Calculated properties

| formula | space group | case | theory | remark | result |
|---|---|---|---|---|---|
| molybdenum disilicide | - | step running along the [001] direction on the (110) facet, C11b structure, unreconstructed, one layer high, from the vicinal (320) surface with terraces 11.3 Å wide | LDA on rescaled PBEsol geometries | such dipoles came out smaller than the few measured ones | electric dipole moment of one repeat length of step (positive for work function change ΔΦ < 0) -0.497 D |
| tetragonal HfO2 (P42/nmc) | - | epitaxially strained to the (101) plane of the polar phase at +2% biaxial strain, in its own lowest-energy orientation | HSE06 on r²SCAN+rVV10 geometries | the same calculation in r2SCAN+rVV10 missed its lab check; the tetragonal cell is distorted, and is tetragonal only on average | ΔE vs. polar Pca21 film 58.4 meV per formula unit |
| cyclopentadienyl on the Mo(111) surface | - | supercell area of 1.2 nm² | rev-vdW-DF2 | a forced packing, past saturation | work function at an adsorbate density of 5.0 nm⁻² 4.14 eV; mean Bader charge per adsorbate at 5.0 per nm² -0.55 e; work function at an adsorbate density of 5.8 nm⁻² 2.95 eV; mean Bader charge per adsorbate at 5.8 per nm² -1.31 e |
| indium gallium zinc oxide | R3m | vacancy on the Zn sublattice, ordered structure, charge state -2, phonon-carrier scattering neglected, defect concentration 1×10²⁰ cm⁻³, directionally averaged | r²SCAN + T-matrix and Boltzmann transport | this method missed its lab check on dopants that give free carriers; the defect's scattering is probably a little low; the real, disordered material conducts heat much less well; a lower structure may have been missed; this charge state may not be the stable one | lattice thermal conductivity at room temperature with a boundary scattering length of 20 nm 4.68 W/(m K); lattice thermal conductivity at room temperature with a boundary scattering length of 100 nm 7.57 W/(m K); lattice thermal conductivity at room temperature with a boundary scattering length of 1000 nm 12.5 W/(m K) |
| HCl-induced splitting of GeCl3-OGeH3 (GeO2 model cluster) at its Ge–O bond under aqueous conditions | - | associative reaction path, 1 M etchant as a preformed complex, 3 added explicit waters | LC-ωPBE-D3(BJ)/SMD//B3LYP-D4 | this method missed its lab check | overall free-energy barrier ΔG‡ (25 °C, largest climb from the reactants or any earlier minimum) 55.8 kJ mol⁻¹; log10 of the Eyring rate constant per bond (s⁻¹) at 25 °C and 1 M preassociated etchant 3.0 |
| anatase titanium dioxide | I41/amd | iron substituting for titanium, charge +2, spin 2, about Cs symmetry, nucleus: O with 3 Ti at 1.91 to 2.00 Å, 4.28 Å from the atom with the most spin, mean of 2 alike | DD-PBE0 on HSE06 geometries | a lower, rearranged state exists | ¹⁷O isotropic hyperfine coupling constant -1.56 MHz; electron–nuclear dipolar coupling constant T for ¹⁷O (A∥ = A_iso + 2T) -1.49 MHz; eQV_zz/h at the ¹⁷O nucleus -1.06 MHz; Voronoi spin population of the atom 0.032 electrons |
| ferroelectric LiNbO3 | R3c | Zn on Nb's site, with the pure elements as reservoirs | HSE06 | a hybrid suits this metal reservoir poorly; not checked against measurements | formation energy with the Fermi level at midgap 7.60 eV; equilibrium charge state for a mid-gap Fermi level -3 e; defect formation energy ΔHD,q (q = +3, EF = EV) 6.04 eV; defect formation energy ΔHD,q (q = +2, EF = EV) 6.33 eV; defect formation energy ΔHD,q (q = +1, EF = EV) 7.95 eV; defect formation energy ΔHD,q (q = -3, EF = EV) 15.44 eV |
| elementary step CH3N(CH3)CH2C(CH3)(O)O* + O* → CH3N(CH2)CH2C(CH3)(O)O* + OH* on Cu(111) | - | - | r²SCAN+rVV10//rev-vdW-DF2 | not checked against measurements | ΔrE for separately adsorbed species 0.10 eV |
| reaction NbF5(g) + 2 SiCl4(g) + 13/2 H2(g) → NbSi2(s) + 8 HCl(g) + 5 HF(g) | - | - | r²SCAN+rVV10//rev-vdW-DF2 | this method missed its lab check, putting depositions too far uphill | reaction energy (electronic) 9.59 eV; ΔG at 200 °C with each gas at 1 bar 7.28 eV; ΔG at 300 °C with each gas at 1 bar 6.73 eV; ΔG at 400 °C with each gas at 1 bar 6.19 eV |
| reaction Ru(EtCp)* + H* → Ru* + EtCpH* on Al-terminated RuAl(100) | - | EtCpH: 1-ethylcyclopentadiene | harmonic transition-state theory on r²SCAN+rVV10//rev-vdW-DF2 | the same calculation in rev-vdW-DF2 missed its lab check on barriers; the saddle is only one stage's, and another may be higher; a much lower path may exist; DFT didn't follow the whole path | log10 of the forward rate coefficient in s⁻¹ per surface site at 200 °C, for unit coverages of the reactants -15.5; log10 of the forward rate coefficient in s⁻¹ per surface site at 300 °C, for unit coverages of the reactants -10.5; log10 of the forward rate coefficient in s⁻¹ per surface site at 400 °C, for unit coverages of the reactants -6.9; log10 of the reverse reaction rate per site in s⁻¹ at unit coverages and 300 °C 6.8 |
| aqueous cleavage of the Si-H bond of Si(OSiH3)3-H (a cluster model of silicon's native oxide) by water (helped by F⁻) | - | associative attack at 1 molar etchant, with 3 more water molecules included explicitly | PBE0-D3(BJ)/SMD//B3LYP-D4 | this method missed its lab check | Gibbs free energy of association of the separated reactants into the reactant complex at 25 °C 41.1 kJ mol⁻¹; ΔG at 25 °C from the separated reactants to the first transition state (Si–O bond formation with hydrogen transfer) 68.4 kJ mol⁻¹; ΔG of the adduct intermediate with respect to the separate reactants at 25 °C 61.4 kJ mol⁻¹; Gibbs free energy of TS2 (Si–H bond cleavage with H transfer) relative to the separated reactants at 25 °C 88.7 kJ mol⁻¹; G_rel of the product complex (25 °C, reference: infinitely separated reactants) -57.9 kJ mol⁻¹ |
| lanthanum-doped wurtzite GaN (33.3% of cation sites) | - | stress-free, Ga32La16N48 SQS supercell, one configuration | HSE06 | this method missed its lab check | calculated bandgap energy (counting any defect levels) 2.28 eV |
| one F atom replacing one O atom in amorphous In-Ga-Zn oxide (In:Ga:Zn atomic ratio 10:1:1) | - | on O site, pre-defect bond distances to Ga/In/In = 1.84/2.04/2.14 Å, EC − EF = 0, w.r.t. ½F2 and ½O2 | r2SCAN | a learned potential made the glass; not checked against measurements; one site in one model; in a larger cell the conduction band may take its electrons; includes a lasting rearrangement of the glass | E^f (q = -1) 0.62 eV |
| B31 rhodium silicide | - | - | r²SCAN with spin–orbit coupling + Boltzmann transport | the same calculation in r2SCAN missed its lab check | electron mean free path in the a direction at 295 K, as the ρλ product over the electron-phonon resistivity 4.41 nm; electron mean free path λ along b at 295 K, from the ρλ product and the phonon-limited resistivity 6.33 nm; c-axis electron mean free path at 295 K, ρλ/ρph 4.57 nm; current-weighted electron mean free path along the a axis at 295 K 5.20 nm; b-axis electron mean free path at 295 K (current-weighted average) 8.68 nm; current-weighted electron MFP along c at 295 K 4.83 nm |
| a-SiO2 (4.1 Si-CH3/nm²) | - | C atom (in a molecule with no bond to the surface; bonded to H and 2 C; one of 5 alike) of intact adsorbed aniline, adsorbed at a surface density of 0.69 × 10¹⁴ per cm² | r²SCAN+rVV10 | one small patch, and a learned potential made the glass | carbon–hydrogen bond length 1.09 angstrom; shortest C-C bond distance 1.39 angstrom; length of the longest carbon–carbon bond 1.40 angstrom; height above the topmost non-hydrogen atom of the adsorbate-free surface -0.5 angstrom |
| near-interface C dangling bond backed by three Si, SiO2 on the polar faces of 4H-SiC, model 2 | - | 0.8 Å into the 4H-SiC from interface 2, the C face, (000-1), of 4H-SiC against SiO2, total charge 0, reaction: C• + H2 → C-H + H | LC-ωPBE | one path at one site in one model; the same calculation in HSE06 missed its lab check | energy of the reaction-path starting point relative to the neutral dangling bond and H2 at infinite separation 0.15 eV; apparent activation energy relative to the separated neutral dangling bond and gas-phase H2 0.64 eV; EFS − E(DB⁰) − E(H2, gas) 0.02 eV; reaction energy from isolated reactants to isolated products -0.06 eV |
| trinickel silicide | Pm-3m | O bound to the Ni vacancy, 1 Si and 2 Ni around the oxygen atom | PBEsol on rescaled r²SCAN geometries | not checked against measurements | interstitial O–vacancy binding energy without zero-point correction (positive = attractive) 1.52 eV; energy released when the vacancy captures an interstitial O atom (positive if exothermic, with r²SCAN zero-point correction) 1.56 eV |
| the gas-phase reaction ZnCl(OtBu) → Zn(OtBu) + Cl | - | - | CCSD(T)//PBE0-D3(BJ) | - | BDE at 298 K 440.1 kJ mol⁻¹ |
| indium gallium oxide (amorphous, 1 In per 1 Ga) | - | O atom (bonded to 3 In and 1 Ga; 3.68 Å from the defect) at an O vacancy (charge 0; the missing O was bonded to 3 Ga; nearest metals Ga at 1.5 Å, Ga at 1.7 Å, Ga at 2.5 Å, In at 3.0 Å and Ga at 3.3 Å) | r2SCAN | such values missed their lab check; a learned potential made the glass | oxygen-17 quadrupolar coupling C_Q -1.92 MHz; quadrupolar asymmetry 0.71 |
| gaseous SnCl(NMe2)2 | - | name: chlorobis(dimethylamido)tin | ωB97X-D3(BJ) | - | Sn–Cl distance 2.363 angstrom; smallest tin–nitrogen internuclear separation (central atom to ligand) 2.043 angstrom; max. central atom-ligand distance d(Sn-N) 2.055 angstrom; Cl-Sn-N bond angle (min.) 100 degrees; θ_max(Cl–Sn–N) 105 degrees; bond angle ∠(N–Sn–N) 104 degrees |
| ScCp2Cl* + Al(CH3)2* → ScCp2* + Al(CH3)2Cl* on the Al/Sc-terminated Al3Sc(111) surface | - | - | r²SCAN+rVV10//rev-vdW-DF2 | this method puts whole depositions too far uphill | ΔrE for separately adsorbed species 0.20 eV |
| O vacancy near the interface of a SiO2 layer on top of Si3N4 | - | z = 0.2 Å into a-SiO2 (z = 0 at interface 2), bonding neighbors: 2 Si | r2SCAN | one site in one model; one charge is only metastable; the defect moves or rebonds away from this site; the same calculation in HSE06 missed its lab check | (+2/+1) charge transition level above the VBM of amorphous Si3N4 -0.21 eV; (+2/0) charge transition level above the VBM of amorphous Si3N4 -0.41 eV; (+1/0) charge transition level above the VBM of amorphous Si3N4 -0.60 eV |
| cubic aluminum arsenide | - | bismuth substituting for aluminum | HSE06 | - | highest stable charge state 2 e; q_min (lowest stable charge state) 0.00 e |
| gaseous ZnEtBr | - | name: bromo(ethyl)zinc | ωB97M-V//ωB97X-D3(BJ) | - | C 2p component of the MO emptied upon vertical ionization 57 %; Br 4p component of the MO emptied upon vertical ionization 19 %; H 1s component of the MO emptied upon vertical ionization 11 %; Zn 4s component of the MO emptied upon vertical ionization 7 %; portion of the vertically ionised orbital falling outside the shells occupied in the free atoms 4 %; rms radius of the hole orbital for vertical ionization 2.1 angstrom |